Formula & System & Theory & Remark & Free-energy change ΔG from reactants to products at 25 °C [kJ/mol] \\
\hline
aqueous reaction H2O + Zn(OH)(OZn(OH)(H2O)2)(H2O)2 → Zn(OH)2(H2O)2 + Zn(OH)2(H2O)2 & purely implicit solvation in pure water, undissociated molecules at 1 M & r2SCAN-D4/SMD//B3LYP-D4 & checked against only a few measurements & 62.1 \\
the aqueous reaction HCl + Ge(OH)3(OGeF(OH)2) → GeFCl(OH)2 + Ge(OH)4 & undissociated molecules at 1 mol/L in pure water, no explicit solvent & ωB97M-V/C-PCM//B3LYP-D4 & checked against only a few measurements & -21.1 \\